Calculated properties

Within GGA-PBEsol, a neutral bismuth vacancy in hexagonal Sc$_6$RuBi$_2$ intermetallic [No. 189] (supercell of 27 atoms) is found to have a mean density of states in a window of roughly ±0.4 eV centred on E$_F$ of 1.082 states/eV per atom.
A neutral yttrium vacancy (next to 4 As and 2 Sb) in orthorhombic ordered YAs$_{0.75}$Sb$_{0.25}$ [No. 65] (supercell of 32 atoms) was studied in r²SCAN, where its mean outward NN displacement Δr around the defect equals -0.033 Å and its maximum displacement of a host atom from its unrelaxed position equals 0.232 Å.